Simulation summary

At the PBEsol on HSE06 geometries level, F on O's site next to Sc on Hf's site in HfZrO4 [Pc] (polar orthorhombic phase, Hf and Zr in alternate (001) planes, charge +1, spin 1/2, on the O site with 2 Hf and 1 Zr at a mean 2.11 Å, about C1 symmetry) (remark: a lower, rearranged state exists) shows a net unpaired spin on all fluorine atoms combined of 0.00 electrons, a net unpaired spin on all hafnium atoms combined of -0.01 electrons, a net unpaired spin on all oxygen atoms combined of 1.04 electrons, a net unpaired spin on all scandium atoms combined of -0.01 electrons and a net unpaired spin on all zirconium atoms combined of -0.03 electrons.